DFT results

L21-AlNi2Ti
functional: r²SCAN
electronic DOS in a window of about ±0.4 eV centered on the Fermi energy: 0.739 states/eV per atom

monoclinic CuAgS6 in C2/m, freestanding sheet, 2 monolayers
functional: r2SCAN+D3(BJ)
electronic DOS in a window of about ±0.2 eV centered on the Fermi energy: 0.330 states/eV per atom

alpha-PbO2-type GeO2
functional: r²SCAN
calculated widest DOS gap near the Fermi level E_F: 2.813 eV
calculated E_gap (HOMO-LUMO): 2.813 eV
observed: GeO2 (rutile, P42/mnm): band gap 4.68 eV

orthorhombic ZnBeS2 in Pmn21
functional: sX-LDA
calculated energy band gap: 3.4 eV

monoclinic ordered Cs2Te0.5Se2.5 in Cm
functional: WC
remark: doubtful: it includes the strain energy of another functional's geometry
Cs2Te3–Cs2Se3 mixing energy (Cmc21 endmembers as reference): -26.42 meV/atom

RhPt2Al3 in P4/mmm
functional: PET-OMAD-S (machine-learned potential)
bulk modulus K: 189 GPa

cubic Pd3PrS4 in Pm-3n, Y_{Pr}, substitution level 1/4
functional: PBEsol
remark: doubtful
ΔE_sub: 0.3 eV

tetragonal NiSrGe3 in I4mm, Fe_{Ni}, substitution level 1/5
functional: SevenNet-0 (machine-learned potential)
ΔE_sub: 0.6 eV

orthorhombic Zr7LaSi4 in Imma, far configuration
functional: rev-vdW-DF2
remark: doubtful: it includes the strain energy of another functional's geometry
defect–defect interaction energy (negative if attractive): -0.138 eV

monoclinic Cu3Pt2 in Pm, neutral Pt_{Cu} (site 1 of 6), 30-atom host supercell
functional: PBEsol
electronic DOS in a window of about ±0.4 eV centered on the Fermi energy: 0.633 states/eV per atom

monoclinic V3BaO8 in P21/m, K_{Ba}, substitution level 1/4
functional: HSE06
remark: doubtful: it includes the strain energy of another functional's geometry
ΔE_sub: 4.1 eV

Pt2Ni8Ga in C2/m, (110) surface, 10.4 Å film
functional: HISS
remark: doubtful
work function: 4.5 eV

In2GeTe in I-42d
functional: r²SCAN
formation energy: -0.2 eV/atom

rhombohedral Ga3Pt3Sc in R-3
functional: PBEsol
C33: 234.9 GPa
C44: 62.52 GPa
Poisson's ratio (Hill): 0.321
polycrystalline longitudinal sound velocity: 4.466 km s⁻¹
polycrystalline shear wave velocity: 2.291 km s⁻¹
Debye temperature from elastic wave velocities: 301.6 K

rhombohedral ZnCo3 in R-3m, (11-20)-oriented surface, 3.8 Å thick
functional: HSE06
calculated energy band gap: 0.0 eV

trigonal ordered PtS0.2Se1.8 in P3m1, neutral V_{Se} (site 9 of 9), 60-atom host supercell
functional: r2SCAN+D3(BJ)
average nearest-neighbor outward relaxation at the defect site: 0.034 angstrom
maximum host-atom displacement: 0.092 angstrom

NbWMo3 in I4mm, (110) surface, 8.9 Å film
functional: r²SCAN
E_surf: 3.0 J/m^2

tetragonal AuPdV in I4mm, (110)-oriented surface, 9.7 Å thick
functional: LDA
remark: doubtful: it includes the strain energy of another functional's geometry
E_surf: 2.1 J/m^2

triclinic Zn6S3SeTe2 in P1, Cl_{S} (site 1 of 3), substitution level 1/6
functional: LDA
remark: doubtful: it includes the strain energy of another functional's geometry
ΔE_sub: 1.2 eV

tetragonal RuSrPF in P4/nmm, (100)-oriented surface, 4.0 Å thick
functional: PBEsol
conduction band minimum below the vacuum level: 4.0 eV

SrW2O6 in C2/m, neutral O vacancy (site 1 of 2), 27-atom cell, from the pure elements
functional: PBEsol
energy of formation: 5.5 eV

trigonal Zn2AgAu2Ca in P-3m1, (11-20)-oriented surface, 8.9 Å thick
functional: PBEsol
E_surf: 1.1 J/m^2

orthorhombic Hg4CdSSe4 in Imm2, (010)-oriented surface, 8.6 Å thick
functional: LDA
ionization potential (IP): 5.6 eV

Ta8NiPt3 in P422
functional: r²SCAN
average volume per atom: 17 Å^3/atom